Relaxed structures from a DFT study of the etch step (*C)2(*CH)CH + H2O(g) → (*C)2(*CH)C(OH) + H2(g) (H2O replacing H) on diamond(100)-(2×1), with one H on each dimer atom

They can include metastable forms, forms that only their symmetry keeps from distorting, and reference structures, such as a clean host or a free molecule. Many lattices were held, and may come from another functional. Learned potentials proposed many of the starting structures, and made any amorphous part.

A slab (128 C, 34 H and 1 O atoms), relaxed in r2SCAN+rVV10 with the first 64 atoms held:
163
Lattice="10.0616 0 0 0 10.0616 0 0 0 25" pbc="T T F"
H 0 0.053 6.001
H 2.515 0.054 6
H 5.031 0.055 6
H 7.546 0.054 6
H 0 2.539 6.028
H 2.516 2.54 6.028
H 5.031 2.541 6.029
H 7.546 2.54 6.028
H 0 5.085 6
H 2.516 5.085 6
H 5.031 5.085 6.001
H 7.546 5.085 6
H 0 7.57 6.028
H 2.517 7.57 6.029
H 5.031 7.57 6.028
H 7.544 7.57 6.029
C 0 0.473 7.012
C 2.515 0.473 7.011
C 5.031 0.474 7.012
C 7.546 0.473 7.011
C 0 2.096 7.029
C 2.515 2.097 7.029
C 5.031 2.097 7.03
C 7.546 2.097 7.029
C 0 5.504 7.012
C 2.515 5.504 7.012
C 5.031 5.504 7.012
C 7.546 5.504 7.012
C 0 7.127 7.03
C 2.516 7.127 7.03
C 5.031 7.127 7.029
C 7.546 7.127 7.03
C 1.258 0.11 7.818
C 3.773 0.11 7.818
C 6.288 0.11 7.818
C 8.804 0.11 7.818
C 1.258 2.446 7.843
C 3.773 2.446 7.844
C 6.289 2.446 7.844
C 8.804 2.446 7.843
C 1.258 5.141 7.818
C 3.773 5.141 7.819
C 6.288 5.141 7.819
C 8.804 5.141 7.818
C 1.258 7.477 7.843
C 3.774 7.477 7.843
C 6.288 7.477 7.843
C 8.804 7.477 7.843
C 1.258 3.808 8.638
C 3.773 3.808 8.638
C 6.289 3.808 8.638
C 8.804 3.808 8.638
C 1.258 8.839 8.638
C 3.773 8.839 8.638
C 6.288 8.839 8.638
C 8.804 8.839 8.638
C 1.258 1.258 8.823
C 3.773 1.258 8.823
C 6.288 1.258 8.823
C 8.804 1.258 8.823
C 1.258 6.289 8.823
C 3.773 6.289 8.824
C 6.288 6.289 8.824
C 8.804 6.289 8.823
C 0 3.809 9.563
C 2.515 3.809 9.564
C 5.031 3.809 9.564
C 7.546 3.809 9.563
C 0 8.84 9.563
C 2.515 8.84 9.563
C 5.031 8.84 9.563
C 7.546 8.84 9.563
C 0 1.261 9.675
C 2.515 1.261 9.675
C 5.031 1.261 9.675
C 7.546 1.261 9.675
C 0 6.292 9.675
C 2.515 6.291 9.675
C 5.031 6.291 9.676
C 7.546 6.292 9.675
C 0 2.556 10.457
C 2.515 2.556 10.457
C 5.031 2.556 10.457
C 7.546 2.556 10.457
C 0 7.587 10.456
C 2.515 7.587 10.456
C 5.031 7.587 10.456
C 7.546 7.587 10.456
C 0 0.009 10.568
C 2.515 0.009 10.568
C 5.031 0.009 10.568
C 7.546 0.009 10.568
C 0 5.039 10.569
C 2.515 5.039 10.569
C 5.031 5.039 10.57
C 7.546 5.039 10.569
C 1.258 2.558 11.308
C 3.773 2.558 11.309
C 6.288 2.558 11.308
C 8.804 2.558 11.308
C 1.258 7.589 11.307
C 3.773 7.589 11.307
C 6.289 7.59 11.308
C 8.804 7.589 11.308
C 1.257 0.009 11.494
C 3.773 0.009 11.494
C 6.288 0.01 11.494
C 8.804 0.01 11.493
C 1.258 5.04 11.494
C 3.773 5.04 11.495
C 6.288 5.04 11.495
C 8.804 5.039 11.494
C 1.258 1.371 12.289
C 3.773 1.371 12.29
C 6.288 1.371 12.289
C 8.804 1.371 12.289
C 1.258 3.707 12.313
C 3.773 3.707 12.314
C 6.288 3.707 12.314
C 8.804 3.707 12.313
C 1.258 6.402 12.288
C 3.773 6.402 12.289
C 6.288 6.402 12.289
C 8.805 6.402 12.289
C 1.258 8.738 12.312
C 3.772 8.738 12.31
C 6.288 8.74 12.311
C 8.804 8.738 12.311
C 0 1.722 13.103
C 2.516 1.722 13.103
C 5.031 1.721 13.104
C 7.546 1.721 13.103
C 0 3.344 13.12
C 2.515 3.344 13.12
C 5.031 3.344 13.12
C 7.546 3.344 13.12
C 0 6.753 13.102
C 2.515 6.754 13.103
C 5.03 6.755 13.102
C 7.546 6.754 13.102
C 0 8.376 13.118
C 2.515 8.375 13.119
C 5.029 8.379 13.118
C 7.546 8.379 13.117
H -0.001 1.28 14.107
H 2.516 1.281 14.107
H 5.032 1.278 14.107
H 7.545 1.279 14.107
H 0.001 3.764 14.133
H 2.515 3.764 14.133
H 5.03 3.764 14.133
H 7.546 3.763 14.133
H 0.002 6.31 14.106
H 2.516 6.312 14.106
H 5.027 6.312 14.107
H 7.549 6.304 14.104
H 0.001 8.798 14.131
H 2.518 8.794 14.131
H 5.019 8.806 14.127
H 7.554 8.815 14.125
H 6.36 7.969 15.696
O 5.961 8.469 16.417
H 6.3 8.054 17.215

A slab (128 C, 34 H and 1 O atoms), relaxed in r2SCAN+rVV10 with the first 64 atoms held:
163
Lattice="10.0616 0 0 0 10.0616 0 0 0 25" pbc="T T F"
H 0 0.053 6.001
H 2.515 0.054 6
H 5.031 0.055 6
H 7.546 0.054 6
H 0 2.539 6.028
H 2.516 2.54 6.028
H 5.031 2.541 6.029
H 7.546 2.54 6.028
H 0 5.085 6
H 2.516 5.085 6
H 5.031 5.085 6.001
H 7.546 5.085 6
H 0 7.57 6.028
H 2.517 7.57 6.029
H 5.031 7.57 6.028
H 7.544 7.57 6.029
C 0 0.473 7.012
C 2.515 0.473 7.011
C 5.031 0.474 7.012
C 7.546 0.473 7.011
C 0 2.096 7.029
C 2.515 2.097 7.029
C 5.031 2.097 7.03
C 7.546 2.097 7.029
C 0 5.504 7.012
C 2.515 5.504 7.012
C 5.031 5.504 7.012
C 7.546 5.504 7.012
C 0 7.127 7.03
C 2.516 7.127 7.03
C 5.031 7.127 7.029
C 7.546 7.127 7.03
C 1.258 0.11 7.818
C 3.773 0.11 7.818
C 6.288 0.11 7.818
C 8.804 0.11 7.818
C 1.258 2.446 7.843
C 3.773 2.446 7.844
C 6.289 2.446 7.844
C 8.804 2.446 7.843
C 1.258 5.141 7.818
C 3.773 5.141 7.819
C 6.288 5.141 7.819
C 8.804 5.141 7.818
C 1.258 7.477 7.843
C 3.774 7.477 7.843
C 6.288 7.477 7.843
C 8.804 7.477 7.843
C 1.258 3.808 8.638
C 3.773 3.808 8.638
C 6.289 3.808 8.638
C 8.804 3.808 8.638
C 1.258 8.839 8.638
C 3.773 8.839 8.638
C 6.288 8.839 8.638
C 8.804 8.839 8.638
C 1.258 1.258 8.823
C 3.773 1.258 8.823
C 6.288 1.258 8.823
C 8.804 1.258 8.823
C 1.258 6.289 8.823
C 3.773 6.289 8.824
C 6.288 6.289 8.824
C 8.804 6.289 8.823
C 0 3.809 9.563
C 2.515 3.808 9.563
C 5.031 3.808 9.563
C 7.546 3.809 9.563
C 0 8.84 9.564
C 2.516 8.839 9.563
C 5.031 8.84 9.564
C 7.546 8.84 9.564
C 0 1.261 9.675
C 2.515 1.261 9.675
C 5.031 1.261 9.675
C 7.546 1.261 9.675
C 0 6.292 9.675
C 2.516 6.291 9.675
C 5.031 6.291 9.675
C 7.546 6.292 9.675
C 0 2.556 10.456
C 2.515 2.556 10.457
C 5.031 2.556 10.457
C 7.546 2.556 10.456
C 0 7.588 10.457
C 2.515 7.586 10.455
C 5.031 7.587 10.457
C 7.546 7.587 10.457
C 0 0.009 10.569
C 2.515 0.009 10.569
C 5.031 0.009 10.57
C 7.546 0.009 10.57
C 0 5.039 10.568
C 2.515 5.039 10.569
C 5.031 5.039 10.568
C 7.547 5.039 10.568
C 1.258 2.558 11.308
C 3.773 2.558 11.309
C 6.288 2.559 11.308
C 8.804 2.559 11.307
C 1.258 7.589 11.307
C 3.773 7.588 11.307
C 6.29 7.589 11.31
C 8.802 7.589 11.309
C 1.257 0.009 11.494
C 3.773 0.01 11.494
C 6.289 0.012 11.496
C 8.803 0.012 11.497
C 1.258 5.039 11.494
C 3.773 5.039 11.494
C 6.288 5.038 11.492
C 8.805 5.038 11.492
C 1.257 1.371 12.29
C 3.773 1.371 12.29
C 6.29 1.374 12.291
C 8.803 1.374 12.29
C 1.258 3.707 12.313
C 3.773 3.707 12.313
C 6.289 3.708 12.311
C 8.805 3.708 12.311
C 1.257 6.401 12.288
C 3.772 6.401 12.288
C 6.29 6.397 12.288
C 8.805 6.398 12.288
C 1.257 8.737 12.311
C 3.772 8.737 12.31
C 6.289 8.74 12.314
C 8.806 8.738 12.315
C -0.001 1.723 13.104
C 2.515 1.723 13.103
C 5.032 1.723 13.103
C 7.547 1.729 13.105
C 0 3.345 13.119
C 2.515 3.345 13.12
C 5.031 3.346 13.119
C 7.547 3.348 13.117
C 5.031 6.75 13.102
C 7.547 6.745 13.096
C 0.001 6.752 13.102
C 2.515 6.752 13.102
C 0.003 8.373 13.122
C 2.515 8.375 13.117
C 5.028 8.372 13.117
C 7.551 8.369 13.123
H 2.513 1.282 14.108
H 5.035 1.283 14.108
H 7.55 1.282 14.102
H 10.057 1.28 14.106
H -0.001 3.767 14.131
H 2.515 3.765 14.132
H 5.032 3.766 14.132
H 7.548 3.771 14.129
H -0.001 6.311 14.106
H 2.514 6.31 14.106
H 5.03 6.306 14.106
H 7.553 6.329 14.112
H 0.004 8.791 14.13
H 2.513 8.796 14.13
H 4.995 8.803 14.126
O 7.62 8.925 14.428
H 6.826 8.655 14.902
H 9.263 9.81 16.169
H 9.746 10.055 16.683

A slab (128 C, 34 H and 1 O atoms), relaxed in r2SCAN+rVV10 with the first 64 atoms held:
163
Lattice="10.0616 0 0 0 10.0616 0 0 0 25" pbc="T T F"
H 0 0.053 6.001
H 2.515 0.054 6
H 5.031 0.055 6
H 7.546 0.054 6
H 0 2.539 6.028
H 2.516 2.54 6.028
H 5.031 2.541 6.029
H 7.546 2.54 6.028
H 0 5.085 6
H 2.516 5.085 6
H 5.031 5.085 6.001
H 7.546 5.085 6
H 0 7.57 6.028
H 2.517 7.57 6.029
H 5.031 7.57 6.028
H 7.544 7.57 6.029
C 0 0.473 7.012
C 2.515 0.473 7.011
C 5.031 0.474 7.012
C 7.546 0.473 7.011
C 0 2.096 7.029
C 2.515 2.097 7.029
C 5.031 2.097 7.03
C 7.546 2.097 7.029
C 0 5.504 7.012
C 2.515 5.504 7.012
C 5.031 5.504 7.012
C 7.546 5.504 7.012
C 0 7.127 7.03
C 2.516 7.127 7.03
C 5.031 7.127 7.029
C 7.546 7.127 7.03
C 1.258 0.11 7.818
C 3.773 0.11 7.818
C 6.288 0.11 7.818
C 8.804 0.11 7.818
C 1.258 2.446 7.843
C 3.773 2.446 7.844
C 6.289 2.446 7.844
C 8.804 2.446 7.843
C 1.258 5.141 7.818
C 3.773 5.141 7.819
C 6.288 5.141 7.819
C 8.804 5.141 7.818
C 1.258 7.477 7.843
C 3.774 7.477 7.843
C 6.288 7.477 7.843
C 8.804 7.477 7.843
C 1.258 3.808 8.638
C 3.773 3.808 8.638
C 6.289 3.808 8.638
C 8.804 3.808 8.638
C 1.258 8.839 8.638
C 3.773 8.839 8.638
C 6.288 8.839 8.638
C 8.804 8.839 8.638
C 1.258 1.258 8.823
C 3.773 1.258 8.823
C 6.288 1.258 8.823
C 8.804 1.258 8.823
C 1.258 6.289 8.823
C 3.773 6.289 8.824
C 6.288 6.289 8.824
C 8.804 6.289 8.823
C 0 3.809 9.563
C 2.515 3.809 9.563
C 5.031 3.808 9.563
C 7.546 3.809 9.563
C 0 8.84 9.563
C 2.516 8.84 9.563
C 5.031 8.84 9.563
C 7.546 8.84 9.563
C 0 1.261 9.675
C 2.515 1.261 9.675
C 5.031 1.261 9.675
C 7.546 1.261 9.675
C 0 6.292 9.675
C 2.515 6.291 9.675
C 5.031 6.291 9.675
C 7.546 6.292 9.675
C 0 2.556 10.457
C 2.515 2.556 10.456
C 5.031 2.556 10.457
C 7.546 2.556 10.457
C 0 7.587 10.457
C 2.515 7.587 10.456
C 5.031 7.587 10.457
C 7.546 7.587 10.456
C 0 0.009 10.569
C 2.516 0.009 10.568
C 5.031 0.009 10.569
C 7.546 0.009 10.569
C 0 5.039 10.569
C 2.515 5.039 10.569
C 5.031 5.039 10.569
C 7.546 5.039 10.569
C 1.258 2.559 11.308
C 3.773 2.559 11.308
C 6.288 2.559 11.308
C 8.804 2.559 11.308
C 1.258 7.589 11.308
C 3.773 7.589 11.307
C 6.289 7.589 11.308
C 8.804 7.589 11.308
C 1.258 0.01 11.494
C 3.773 0.01 11.494
C 6.288 0.01 11.495
C 8.804 0.01 11.494
C 1.258 5.04 11.494
C 3.773 5.039 11.494
C 6.289 5.039 11.494
C 8.804 5.039 11.494
C 1.258 1.372 12.289
C 3.773 1.372 12.288
C 6.288 1.372 12.29
C 8.804 1.372 12.289
C 1.258 3.707 12.313
C 3.773 3.707 12.313
C 6.288 3.707 12.313
C 8.804 3.707 12.313
C 1.258 6.401 12.288
C 3.773 6.401 12.288
C 6.289 6.401 12.288
C 8.804 6.401 12.288
C 1.258 8.738 12.313
C 3.773 8.738 12.311
C 6.288 8.738 12.314
C 8.805 8.738 12.312
C 0.001 1.722 13.103
C 2.516 1.723 13.103
C 5.029 1.723 13.104
C 7.547 1.724 13.102
C 0 3.345 13.12
C 2.516 3.345 13.119
C 5.031 3.345 13.119
C 7.546 3.345 13.119
C 0 6.752 13.102
C 2.516 6.753 13.102
C 5.031 6.751 13.101
C 7.546 6.751 13.102
C 0 8.375 13.119
C 2.516 8.376 13.119
C 5.03 8.373 13.118
C 7.547 8.373 13.116
H 0.002 1.28 14.106
H 2.519 1.282 14.107
H 5.02 1.292 14.11
H 7.553 1.294 14.11
H 0.001 3.765 14.133
H 2.517 3.765 14.132
H 5.031 3.762 14.133
H 7.544 3.76 14.134
H 0.001 6.309 14.105
H 2.516 6.309 14.106
H 5.031 6.306 14.104
H 7.547 6.308 14.105
H 0.001 8.796 14.132
H 2.521 8.797 14.132
H 5.018 8.791 14.132
H 7.558 8.79 14.133
H 6.311 10.01 15.439
O 5.954 0.301 16.262
H 6.144 9.682 16.914

A slab (128 C, 34 H and 1 O atoms), relaxed in r2SCAN+rVV10 with the first 64 atoms held:
163
Lattice="10.0616 0 0 0 10.0616 0 0 0 25" pbc="T T F"
H 0 0.053 6.001
H 2.515 0.054 6
H 5.031 0.055 6
H 7.546 0.054 6
H 0 2.539 6.028
H 2.516 2.54 6.028
H 5.031 2.541 6.029
H 7.546 2.54 6.028
H 0 5.085 6
H 2.516 5.085 6
H 5.031 5.085 6.001
H 7.546 5.085 6
H 0 7.57 6.028
H 2.517 7.57 6.029
H 5.031 7.57 6.028
H 7.544 7.57 6.029
C 0 0.473 7.012
C 2.515 0.473 7.011
C 5.031 0.474 7.012
C 7.546 0.473 7.011
C 0 2.096 7.029
C 2.515 2.097 7.029
C 5.031 2.097 7.03
C 7.546 2.097 7.029
C 0 5.504 7.012
C 2.515 5.504 7.012
C 5.031 5.504 7.012
C 7.546 5.504 7.012
C 0 7.127 7.03
C 2.516 7.127 7.03
C 5.031 7.127 7.029
C 7.546 7.127 7.03
C 1.258 0.11 7.818
C 3.773 0.11 7.818
C 6.288 0.11 7.818
C 8.804 0.11 7.818
C 1.258 2.446 7.843
C 3.773 2.446 7.844
C 6.289 2.446 7.844
C 8.804 2.446 7.843
C 1.258 5.141 7.818
C 3.773 5.141 7.819
C 6.288 5.141 7.819
C 8.804 5.141 7.818
C 1.258 7.477 7.843
C 3.774 7.477 7.843
C 6.288 7.477 7.843
C 8.804 7.477 7.843
C 1.258 3.808 8.638
C 3.773 3.808 8.638
C 6.289 3.808 8.638
C 8.804 3.808 8.638
C 1.258 8.839 8.638
C 3.773 8.839 8.638
C 6.288 8.839 8.638
C 8.804 8.839 8.638
C 1.258 1.258 8.823
C 3.773 1.258 8.823
C 6.288 1.258 8.823
C 8.804 1.258 8.823
C 1.258 6.289 8.823
C 3.773 6.289 8.824
C 6.288 6.289 8.824
C 8.804 6.289 8.823
C 0 3.809 9.563
C 2.515 3.808 9.563
C 5.031 3.808 9.563
C 7.546 3.809 9.563
C 0 8.84 9.564
C 2.516 8.839 9.563
C 5.031 8.84 9.564
C 7.546 8.84 9.564
C 0 1.261 9.675
C 2.515 1.261 9.675
C 5.031 1.261 9.675
C 7.546 1.261 9.675
C 0 6.292 9.675
C 2.516 6.291 9.675
C 5.031 6.292 9.676
C 7.546 6.292 9.675
C 0 2.556 10.456
C 2.515 2.556 10.457
C 5.031 2.556 10.457
C 7.546 2.556 10.456
C 0 7.587 10.457
C 2.515 7.586 10.456
C 5.031 7.587 10.457
C 7.546 7.587 10.457
C 0 0.009 10.569
C 2.515 0.009 10.569
C 5.031 0.009 10.57
C 7.546 0.009 10.57
C 0 5.039 10.568
C 2.515 5.039 10.569
C 5.031 5.039 10.568
C 7.547 5.039 10.568
C 1.258 2.558 11.308
C 3.773 2.558 11.309
C 6.288 2.559 11.308
C 8.804 2.559 11.307
C 1.258 7.589 11.307
C 3.773 7.588 11.307
C 6.29 7.589 11.31
C 8.802 7.589 11.309
C 1.257 0.009 11.494
C 3.773 0.01 11.494
C 6.29 0.012 11.496
C 8.803 0.012 11.496
C 1.258 5.039 11.494
C 3.773 5.039 11.494
C 6.287 5.038 11.492
C 8.805 5.039 11.492
C 1.257 1.372 12.29
C 3.773 1.371 12.29
C 6.29 1.374 12.291
C 8.803 1.374 12.29
C 1.258 3.707 12.313
C 3.773 3.707 12.313
C 6.289 3.708 12.311
C 8.805 3.708 12.31
C 1.257 6.401 12.288
C 3.772 6.401 12.288
C 6.289 6.397 12.288
C 8.805 6.398 12.288
C 1.257 8.737 12.311
C 3.772 8.737 12.31
C 6.289 8.741 12.315
C 8.806 8.739 12.315
C -0.001 1.723 13.104
C 2.515 1.723 13.103
C 5.032 1.724 13.103
C 7.547 1.73 13.105
C 0 3.345 13.119
C 2.515 3.345 13.119
C 5.031 3.346 13.119
C 7.547 3.348 13.117
C 5.031 6.75 13.102
C 7.547 6.745 13.096
C 0 6.752 13.102
C 2.515 6.753 13.102
C 0.003 8.373 13.122
C 2.515 8.375 13.118
C 5.029 8.372 13.117
C 7.551 8.369 13.123
H 2.513 1.282 14.107
H 5.035 1.283 14.108
H 7.55 1.282 14.102
H 10.057 1.28 14.106
H 2.515 3.765 14.132
H 5.032 3.766 14.132
H 7.548 3.771 14.128
H 10.061 3.767 14.131
H 2.514 6.311 14.106
H 5.03 6.306 14.106
H 7.552 6.329 14.112
H 10.06 6.311 14.106
H 0.004 8.79 14.131
H 2.512 8.797 14.13
H 4.996 8.802 14.127
O 7.623 8.925 14.427
H 6.825 8.662 14.901
H 9.309 9.805 16.179
H 9.832 10.034 16.66

A slab (128 C, 34 H and 1 O atoms), relaxed in r2SCAN+rVV10 with the first 64 atoms held:
163
Lattice="10.0616 0 0 0 10.0616 0 0 0 25" pbc="T T F"
H 0 0.053 6.001
H 2.515 0.054 6
H 5.031 0.055 6
H 7.546 0.054 6
H 0 2.539 6.028
H 2.516 2.54 6.028
H 5.031 2.541 6.029
H 7.546 2.54 6.028
H 0 5.085 6
H 2.516 5.085 6
H 5.031 5.085 6.001
H 7.546 5.085 6
H 0 7.57 6.028
H 2.517 7.57 6.029
H 5.031 7.57 6.028
H 7.544 7.57 6.029
C 0 0.473 7.012
C 2.515 0.473 7.011
C 5.031 0.474 7.012
C 7.546 0.473 7.011
C 0 2.096 7.029
C 2.515 2.097 7.029
C 5.031 2.097 7.03
C 7.546 2.097 7.029
C 0 5.504 7.012
C 2.515 5.504 7.012
C 5.031 5.504 7.012
C 7.546 5.504 7.012
C 0 7.127 7.03
C 2.516 7.127 7.03
C 5.031 7.127 7.029
C 7.546 7.127 7.03
C 1.258 0.11 7.818
C 3.773 0.11 7.818
C 6.288 0.11 7.818
C 8.804 0.11 7.818
C 1.258 2.446 7.843
C 3.773 2.446 7.844
C 6.289 2.446 7.844
C 8.804 2.446 7.843
C 1.258 5.141 7.818
C 3.773 5.141 7.819
C 6.288 5.141 7.819
C 8.804 5.141 7.818
C 1.258 7.477 7.843
C 3.774 7.477 7.843
C 6.288 7.477 7.843
C 8.804 7.477 7.843
C 1.258 3.808 8.638
C 3.773 3.808 8.638
C 6.289 3.808 8.638
C 8.804 3.808 8.638
C 1.258 8.839 8.638
C 3.773 8.839 8.638
C 6.288 8.839 8.638
C 8.804 8.839 8.638
C 1.258 1.258 8.823
C 3.773 1.258 8.823
C 6.288 1.258 8.823
C 8.804 1.258 8.823
C 1.258 6.289 8.823
C 3.773 6.289 8.824
C 6.288 6.289 8.824
C 8.804 6.289 8.823
C 0 3.809 9.563
C 2.515 3.809 9.563
C 5.031 3.809 9.564
C 7.546 3.809 9.563
C 0 8.84 9.563
C 2.516 8.84 9.563
C 5.031 8.84 9.563
C 7.546 8.84 9.563
C 0 1.261 9.675
C 2.515 1.261 9.675
C 5.031 1.261 9.675
C 7.546 1.261 9.675
C 0 6.292 9.675
C 2.515 6.292 9.675
C 5.031 6.292 9.675
C 7.546 6.292 9.675
C 0 2.556 10.456
C 2.515 2.556 10.457
C 5.031 2.556 10.457
C 7.546 2.556 10.457
C 0 7.587 10.456
C 2.515 7.587 10.456
C 5.031 7.587 10.457
C 7.546 7.587 10.456
C 0 0.009 10.569
C 2.515 0.009 10.569
C 5.031 0.009 10.569
C 7.546 0.009 10.569
C 0 5.039 10.568
C 2.515 5.04 10.569
C 5.031 5.039 10.569
C 7.546 5.039 10.569
C 1.258 2.559 11.308
C 3.773 2.559 11.308
C 6.289 2.559 11.309
C 8.804 2.559 11.308
C 1.258 7.59 11.308
C 3.773 7.589 11.308
C 6.288 7.589 11.308
C 8.804 7.589 11.307
C 1.258 0.01 11.494
C 3.773 0.01 11.495
C 6.289 0.01 11.495
C 8.804 0.01 11.494
C 1.258 5.04 11.494
C 3.773 5.04 11.494
C 6.289 5.04 11.494
C 8.804 5.04 11.494
C 1.258 1.372 12.289
C 3.773 1.372 12.289
C 6.289 1.372 12.29
C 8.804 1.372 12.289
C 1.258 3.708 12.313
C 3.773 3.708 12.313
C 6.289 3.708 12.313
C 8.804 3.708 12.313
C 1.257 6.402 12.289
C 3.772 6.402 12.288
C 6.289 6.401 12.288
C 8.805 6.403 12.287
C 1.257 8.739 12.312
C 3.772 8.739 12.313
C 6.289 8.738 12.313
C 8.805 8.738 12.312
C 0 1.723 13.103
C 2.515 1.723 13.103
C 5.031 1.724 13.103
C 7.547 1.724 13.103
C 0 3.346 13.119
C 2.515 3.346 13.119
C 5.031 3.347 13.12
C 7.546 3.347 13.12
C 7.547 6.75 13.101
C 0 6.753 13.102
C 2.515 6.753 13.102
C 5.03 6.75 13.102
C 0 8.376 13.119
C 2.515 8.376 13.118
C 5.031 8.375 13.118
C 7.547 8.375 13.118
H 0 1.282 14.107
H 2.515 1.282 14.107
H 5.031 1.283 14.108
H 7.548 1.285 14.108
H 0 3.767 14.131
H 2.516 3.766 14.132
H 5.033 3.769 14.133
H 7.546 3.768 14.133
H 2.514 6.311 14.106
H 5.027 6.301 14.102
H 7.557 6.297 14.1
H 10.058 6.313 14.107
H 2.513 8.798 14.131
H 5.026 8.803 14.131
H 7.556 8.804 14.129
H 10.06 8.796 14.132
H 6.394 7.45 15.517
O 6.478 6.988 16.358
H 5.993 7.537 16.981

A slab (128 C, 34 H and 1 O atoms), relaxed in r2SCAN+rVV10 with the first 64 atoms held:
163
Lattice="10.0616 0 0 0 10.0616 0 0 0 25" pbc="T T F"
H 0 0.053 6.001
H 2.515 0.054 6
H 5.031 0.055 6
H 7.546 0.054 6
H 0 2.539 6.028
H 2.516 2.54 6.028
H 5.031 2.541 6.029
H 7.546 2.54 6.028
H 0 5.085 6
H 2.516 5.085 6
H 5.031 5.085 6.001
H 7.546 5.085 6
H 0 7.57 6.028
H 2.517 7.57 6.029
H 5.031 7.57 6.028
H 7.544 7.57 6.029
C 0 0.473 7.012
C 2.515 0.473 7.011
C 5.031 0.474 7.012
C 7.546 0.473 7.011
C 0 2.096 7.029
C 2.515 2.097 7.029
C 5.031 2.097 7.03
C 7.546 2.097 7.029
C 0 5.504 7.012
C 2.515 5.504 7.012
C 5.031 5.504 7.012
C 7.546 5.504 7.012
C 0 7.127 7.03
C 2.516 7.127 7.03
C 5.031 7.127 7.029
C 7.546 7.127 7.03
C 1.258 0.11 7.818
C 3.773 0.11 7.818
C 6.288 0.11 7.818
C 8.804 0.11 7.818
C 1.258 2.446 7.843
C 3.773 2.446 7.844
C 6.289 2.446 7.844
C 8.804 2.446 7.843
C 1.258 5.141 7.818
C 3.773 5.141 7.819
C 6.288 5.141 7.819
C 8.804 5.141 7.818
C 1.258 7.477 7.843
C 3.774 7.477 7.843
C 6.288 7.477 7.843
C 8.804 7.477 7.843
C 1.258 3.808 8.638
C 3.773 3.808 8.638
C 6.289 3.808 8.638
C 8.804 3.808 8.638
C 1.258 8.839 8.638
C 3.773 8.839 8.638
C 6.288 8.839 8.638
C 8.804 8.839 8.638
C 1.258 1.258 8.823
C 3.773 1.258 8.823
C 6.288 1.258 8.823
C 8.804 1.258 8.823
C 1.258 6.289 8.823
C 3.773 6.289 8.824
C 6.288 6.289 8.824
C 8.804 6.289 8.823
C 0 3.809 9.563
C 2.515 3.809 9.563
C 5.031 3.809 9.564
C 7.546 3.809 9.564
C 0 8.84 9.563
C 2.516 8.84 9.563
C 5.031 8.84 9.563
C 7.546 8.84 9.563
C 0 1.261 9.675
C 2.515 1.261 9.675
C 5.031 1.261 9.675
C 7.546 1.261 9.675
C 0 6.292 9.675
C 2.516 6.292 9.675
C 5.031 6.291 9.675
C 7.546 6.292 9.675
C 0 2.556 10.457
C 2.515 2.556 10.457
C 5.031 2.556 10.457
C 7.546 2.556 10.457
C 0 7.587 10.456
C 2.516 7.587 10.456
C 5.031 7.587 10.456
C 7.546 7.587 10.456
C 0 0.009 10.568
C 2.516 0.009 10.568
C 5.031 0.009 10.569
C 7.546 0.009 10.569
C 0 5.04 10.569
C 2.515 5.04 10.569
C 5.031 5.039 10.569
C 7.546 5.04 10.569
C 1.258 2.559 11.308
C 3.773 2.559 11.308
C 6.289 2.559 11.308
C 8.804 2.559 11.308
C 1.258 7.59 11.307
C 3.773 7.59 11.308
C 6.288 7.59 11.308
C 8.804 7.59 11.308
C 1.258 0.01 11.494
C 3.773 0.01 11.494
C 6.288 0.01 11.494
C 8.804 0.01 11.493
C 1.258 5.04 11.494
C 3.773 5.04 11.495
C 6.289 5.04 11.495
C 8.804 5.04 11.495
C 1.258 1.372 12.289
C 3.773 1.372 12.289
C 6.289 1.372 12.289
C 8.804 1.372 12.289
C 1.258 3.707 12.313
C 3.773 3.707 12.313
C 6.289 3.707 12.313
C 8.804 3.707 12.313
C 1.259 6.403 12.288
C 3.773 6.402 12.289
C 6.288 6.403 12.289
C 8.804 6.402 12.289
C 1.259 8.739 12.31
C 3.773 8.739 12.312
C 6.288 8.739 12.312
C 8.804 8.74 12.311
C 0 1.722 13.104
C 2.515 1.722 13.103
C 5.031 1.723 13.103
C 7.547 1.721 13.104
C 0 3.344 13.12
C 2.515 3.345 13.12
C 5.031 3.345 13.119
C 7.546 3.344 13.12
C 0.001 6.754 13.101
C 2.516 6.754 13.103
C 5.031 6.755 13.103
C 7.546 6.755 13.101
C 0.001 8.38 13.118
C 2.515 8.377 13.119
C 5.03 8.377 13.119
C 7.546 8.38 13.119
H 2.515 1.281 14.107
H 5.031 1.282 14.107
H 7.548 1.279 14.107
H 10.061 1.281 14.108
H 0.001 3.763 14.133
H 2.515 3.765 14.133
H 5.03 3.765 14.133
H 7.547 3.763 14.134
H 0.01 6.3 14.102
H 2.516 6.312 14.106
H 5.03 6.312 14.106
H 7.541 6.304 14.104
H 0.009 8.814 14.125
H 2.511 8.796 14.133
H 5.028 8.8 14.13
H 7.544 8.806 14.129
H 8.992 7.568 15.488
O 8.972 7.898 16.393
H 8.192 7.487 16.777
